Simulation summary

1. Si0.5Ge0.5(100)-(2×1), with one H on each dimer atom, reaction Ge-H* + Si3H8 → Ge-SiH3* + SiH3(SiH3), 1.22 nm² cell: optB88-vdW//r2SCAN+rVV10 (remark: r2SCAN+rVV10 missed its lab check on barriers; one random arrangement of the alloy) transition-state energy relative to the adsorbed state 2.14 eV, TS energy relative to separated reactants 1.55 eV
2. β-Si3N4(0001) with a mixed termination of Si-H at 6.0 nm⁻² and NH at 6.0 nm⁻², reaction Si-H* + MoCl5 → Si-MoCl4* + HCl, 1.50 nm² supercell: optB88-vdW//r2SCAN+rVV10 (remark: r2SCAN+rVV10 missed its lab check on barriers; an approximate top, which may be no true saddle; includes a rearrangement of the surface; the adsorbed molecule has a nearly broken bond) transition-state energy relative to the adsorbed state 1.04 eV
3. chlorinated monoclinic HfO2(-111), with 2.3 terminal Cl and 6.9 bridging Cl per nm², reaction Mo(PhEt)2 → Mo(PhEt)* + PhEt (Mo(PhEt)2 = bis(ethylbenzene)molybdenum), 1.31 nm² cell: r2SCAN+rVV10 (remark: this method missed its lab check on barriers; a lower path may exist; a spin crossing wasn't calculated; an electron probably moves on adsorption; includes the strain of a crowded layer; the saddle may be that of another motion) transition-state energy relative to the adsorbed state 1.67 eV
4. a-SiO2 (4.1 OH/nm²) bearing O-MoH(C5H5)2* formed by O-H* + Cp2MoH2 → O-MoH(C5H5)2* + H2, reaction MoH(C5H5)2* + H2 → MoH2(C5H5)2* + H* (with that H on an atom that held the fragment, and then MoC10H12 leaves to the gas), 1.45 nm² supercell: ωB97M-V//r2SCAN+rVV10 (remark: not checked against measurements; an approximate top, which may be no true saddle; one patch of a glass that a learned potential made; the precursor's own reaction is doubtful; the slab has a lower form) transition-state energy relative to the adsorbed state 1.26 eV, TS energy relative to separated reactants 1.12 eV
5. wurtzite CoO(0001) with 5.7 bridging OH per nm² (a model of cobalt's native oxide), carrying the product of Ru(dmbd)(CO)3 → Ru(dmbd)(CO)2* + CO, reaction Ru(dmbd)(CO)2* + H2 → Ru(dmbd)(CO)2(H2) (which leaves the surface), 1.40 nm² supercell: HSE06-D3(BJ)//r2SCAN+rVV10 (remark: not checked against measurements) transition-state energy relative to the adsorbed state 1.20 eV, TS energy relative to separated reactants 1.07 eV
6. bare Mo(110), reaction CoCp(CO)2 → Co(C5H5)(CO)* + CO* (CoCp(CO)2 = dicarbonyl(cyclopentadienyl)cobalt), 1.12 nm² cell: optB88-vdW//r2SCAN+rVV10 (remark: r2SCAN+rVV10 missed its lab check on barriers; a structure isn't fully relaxed; the adsorbed molecule has a nearly broken bond) transition-state energy relative to the adsorbed state 0.34 eV
7. clean ruthenium (0001) surface, reaction Ru(dmpd)2 → C14H21Ru* + H* (by C-H scission; Ru(dmpd)2 = bis(2,4-dimethylpentadienyl)ruthenium) at a full inhibitor layer of (dimethylamino)trimethylsilane (bound by SiMe3(NMe2) → SiC5H14N* + ½ H2; 1.9 per nm²), 1.57 nm² supercell: rev-vdW-DF2//r2SCAN+rVV10 (remark: not checked against measurements; an unconfirmed saddle; the inhibitors move aside, over an unknown barrier) transition-state energy relative to the adsorbed state 1.64 eV
8. pristine (100) surface of TiN, reaction C4H7O* + H2O → butanal + OH* at a full inhibitor layer of butanal (bound by butanal → C4H7O* + ½ H2; 5.6 per nm²), 1.78 nm² supercell: RPBE//r2SCAN+rVV10 (remark: r2SCAN+rVV10 missed its lab check on layers' densities and losses; includes a rearrangement of the surface) transition-state energy relative to the adsorbed state 0.30 eV
9. Cu(100), with half a layer of Cl in fourfold hollows (c(2×2)), reaction Ru(tmm)(CO)3 → Ru(tmm)(CO)2* + CO* (and then CO leaves to the gas; Ru(tmm)(CO)3 = tricarbonyl(trimethylenemethane)ruthenium), 1.01 nm² cell: rev-vdW-DF2//r2SCAN+rVV10 (remark: r2SCAN+rVV10 missed its lab check on barriers; a higher saddle may lie on the way) transition-state energy relative to the adsorbed state 2.00 eV, TS energy relative to separated reactants 1.62 eV
10. bare NiAl(110), reaction Hf(MeCp)2Me(OMe) → C14H19HfO* + H* (by C-H scission; Hf(MeCp)2Me(OMe) = methoxo(methyl)bis(methylcyclopentadienyl)hafnium), 0.92 nm² cell: RPBE//r2SCAN+rVV10 (remark: r2SCAN+rVV10 missed its lab check on barriers) transition-state energy relative to the adsorbed state 1.22 eV, TS energy relative to separated reactants 1.81 eV
11. Cu2O(100) with 5.6 bridging OH per nm² (a model of copper's native oxide), carrying the product of O-H* + CoCp2 → O-Co(C5H5)* + CpH, reaction Co(C5H5)* + H2 → CoH* + CpH, 1.43 nm² supercell: rev-vdW-DF2//r2SCAN+rVV10 (remark: not checked against measurements; a bond of the adsorbed molecule is much longer than in the gas; a spin crossing wasn't calculated; the precursor's own reaction is doubtful) transition-state energy relative to the adsorbed state 0.59 eV
12. non-crystalline Al2O3 with 7.2 OH nm⁻², on which O-H* + MoO2Br2 → O-MoO2Br* + HBr has taken place, reaction MoO2Br* + H2 → MoHOBr(OH)*, 1.11 nm² supercell: r2SCAN+rVV10 (remark: not checked against measurements; one patch of a glass that a learned potential made; the slab has a lower form) transition-state energy relative to the adsorbed state 1.72 eV, TS energy relative to separated reactants 1.61 eV, ΔE_rxn (separated reactants → adsorbed products) 0.38 eV
13. Si(100)(2×1) saturated with one NH2/H pair per dimer (all NH2 on one side of the row), reaction Si-H* + Ru(dmbd)(CO)3 → Si-Ru(CO)3(dmbd·H)* (Ru(dmbd)(CO)3 = tricarbonyl(2,3-dimethylbutadiene)ruthenium), 1.18 nm² supercell: r2SCAN+rVV10 (remark: this method missed its lab check on barriers; the saddle may be that of another motion) transition-state energy relative to the adsorbed state 1.62 eV, TS energy relative to separated reactants 1.00 eV
14. pristine (110) surface of RuO2, reaction Hf(NMe2)4 → C8H23HfN4* + H* (by C-H scission; Hf(NMe2)4 = tetrakis(dimethylamido)hafnium), 1.18 nm² supercell: optB88-vdW//r2SCAN+rVV10 (remark: r2SCAN+rVV10 missed its lab check on barriers; its electronic state is in doubt; r2SCAN+rVV10's magnetism here may be an artefact) transition-state energy relative to the adsorbed state 0.05 eV, TS energy relative to separated reactants -4.38 eV
15. amorphous WO3 with 4.1 × 10¹⁴ OH/cm² (model of W native oxide), reaction C4H10O3P* + H2O → BuPO3H2 + OH* at a full inhibitor layer of butylphosphonic acid (bound by BuPO3H2 + OH* → PC4H10O3* + H2O; 1.4 per nm²), 1.46 nm² supercell: ωB97M-V//r2SCAN+rVV10 (remark: r2SCAN+rVV10 missed its lab check on layers' densities and losses; an approximate top, which may be no true saddle; an unconfirmed saddle; one patch of a glass that a learned potential made) transition-state energy relative to the adsorbed state 1.96 eV, TS energy relative to separated reactants 1.40 eV
16. amorphous Si2N2O (1.7 NH2/nm², 3.4 OH/nm², 3.4 NH/nm²), reaction Ru(dmbd)(CO)3 → Ru(dmbd)(CO)2* + CO (Ru(dmbd)(CO)3 = tricarbonyl(2,3-dimethylbutadiene)ruthenium), 1.18 nm² supercell: rev-vdW-DF2//r2SCAN+rVV10 (remark: r2SCAN+rVV10 missed its lab check on barriers; its edge-sharing tetrahedra may be unusually reactive; one patch of a glass that a learned potential made; the slab has a lower form) transition-state energy relative to the adsorbed state 1.67 eV, TS energy relative to separated reactants 0.97 eV
17. bare Rh(111), reaction MoO2Cl2 → MoOCl2* + O*, 0.99 nm² cell: RPBE//r2SCAN+rVV10 (remark: r2SCAN+rVV10 missed its lab check on barriers; its electronic state is in doubt; r2SCAN+rVV10's magnetism here may be an artefact) transition-state energy relative to the adsorbed state 0.98 eV, TS energy relative to separated reactants 0.70 eV
18. Ge(100)-(2×1), with one H on each dimer atom, reaction MoO2Cl2 → MoO2Cl2* (in which the surface's Ge-Ge bond parts), 1.28 nm² cell: rev-vdW-DF2//r2SCAN+rVV10 (remark: r2SCAN+rVV10 missed its lab check on barriers; its electronic state is in doubt) transition-state energy relative to the adsorbed state 1.22 eV, TS energy relative to separated reactants 0.84 eV
19. bare cubic TaN(100), distorted, reaction Hf(OiPr)4 → C12H27HfO4* + H* (by C-H scission, on the surface's metal atoms; Hf(OiPr)4 = tetraisopropoxohafnium), 1.54 nm² cell: optB88-vdW//r2SCAN+rVV10 (remark: r2SCAN+rVV10 missed its lab check on barriers; a structure isn't fully relaxed; its electronic state is in doubt; the ideal slab's distortion is peculiar to this cell) transition-state energy relative to the adsorbed state 1.22 eV, TS energy relative to separated reactants -3.28 eV
20. W(110) with a (2×1) overlayer of 0.5 ML O in threefold hollow sites, reaction RuCp2 → C10H9Ru* + H* (by C-H scission, with the H going to the surface's O; RuCp2 = bis(cyclopentadienyl)ruthenium), 1.13 nm² supercell: r2SCAN+rVV10 (remark: this method missed its lab check on barriers) transition-state energy relative to the adsorbed state 0.62 eV, TS energy relative to separated reactants -0.18 eV
21. amorphous MoO3 with 4.1 OH per nm² (a model of molybdenum's native oxide), carrying the product of Mo(MeCp)(CO)2(NO) → Mo(MeCp)(CO)(NO)* + CO, reaction Mo(MeCp)(CO)(NO)* + H2 → MoH(CO)(NO)* + MeCpH, 1.46 nm² supercell: rev-vdW-DF2//r2SCAN+rVV10 (remark: not checked against measurements; a higher saddle may lie on the way; a lower path may exist; a spin crossing wasn't calculated; one patch of a glass that a learned potential made; the precursor's own reaction is doubtful) transition-state energy relative to the adsorbed state 1.71 eV, TS energy relative to separated reactants 1.63 eV
22. bare C54 TiSi2(001) surface, reaction C2H3O2* + H2O → AcOH + OH* at a full inhibitor layer of acetic acid (bound by AcOH → C2H3O2* + H*; 3.2 per nm²), 1.57 nm² supercell: RPBE//r2SCAN+rVV10 (remark: r2SCAN+rVV10 missed its lab check on layers' densities and losses; includes a rearrangement of the surface; the slab has a lower form) transition-state energy relative to the adsorbed state 0.65 eV